Calculated properties

the reaction CH3C(O)NCH2* → CH3C(O)NCH* + H* on Ru(0001) was studied in r2SCAN+rVV10//rev-vdW-DF2 (remark: the same calculation in rev-vdW-DF2 missed its lab check), where its activation energy (Ea) relative to the adsorbed reactant state equals 0.46 eV and its transition-state energy relative to the gas-phase reactant equals -2.81 eV.
the reaction MoH2Cp2* → MoH2(Cp)* + (Cp)* on Mo(110) precovered with 1.7 (Cp) per nm² (1.75 nm² cell) was studied in RPBE//rev-vdW-DF2 (remark: the barrier may be far too high, as the path may not begin at the reactant's lowest pose), where its activation energy (Ea) relative to the adsorbed reactant state equals 0.81 eV and its transition-state energy relative to the gas-phase reactant equals -0.51 eV.